{"compound": "clean α-Al2O3(0001)", "system": "F atom (bonded to Si, and to Al of the surface) of intact adsorbed SiF2, coverage 0.73 per nm²", "method": "HSE06 ΔSCF on r2SCAN+rVV10 geometries", "remark": "its lab check passed, but had no case like this; partly dissociated, with a bond stretched by over 18%; at best metastable, as a reacted form is lower", "E_B(F 1s) (adsorbate-free surface E_vac = 0, calibrated to one experimental line) [eV]": 691.66}